DFT results

wurtzite GaN in P63mc, Mn on Ga's site, charge +2, spin 1, about C3v symmetry, nucleus: Ga with 4 N at 1.94 to 1.96 Å, 5.53 Å from the atom with the most spin, mean of 3 alike
functional: PBEsol on HSE06 geometries
remark: the isotropic part lacks core polarization
isotropic hyperfine parameter a(⁶⁹Ga): 2.39 MHz
b(⁶⁹Ga) (axial hf term, A∥ = a + 2b): 0.19 MHz

beta-Ga$_{2}$O$_{3}$ in C2/m, C substituting for O, charge +1, spin 1/2, on the O site with 3 Ga at a mean 1.87 Å, about Cs symmetry, nucleus: Ga with 3 O at 1.83 to 1.91 Å and 1 C at 1.97 Å, 1.97 Å from the atom with the most spin, mean of 2 alike
functional: DD-PBE0 on HSE06 geometries
remark: this charge is never the stable one; the isotropic part lacks core polarization
isotropic hyperfine parameter a(⁶⁹Ga): -10.1 MHz
b(⁶⁹Ga) (axial hf term, A∥ = a + 2b): 10.6 MHz

monoclinic ZnGaInO$_{4}$ in P2/m, Sn–N complex (Sn$_{Ga}$–N$_{O}$), Ga and Zn ordered in rows, charge +1, spin 1/2, on the O site with 2 Ga and 2 Zn at a mean 2.03 Å, about C1 symmetry, nucleus: Ga with 4 O at 1.86 to 2.23 Å and 1 N at 1.92 Å, 1.92 Å from the atom with the most spin
functional: r2SCAN on HSE06 geometries
remark: the isotropic part lacks core polarization; in a test radical the isotropic part was over 25% off the all-electron value
isotropic hyperfine parameter a(⁶⁹Ga): -101 MHz
b(⁶⁹Ga) (axial hf term, A∥ = a + 2b): -1.58 MHz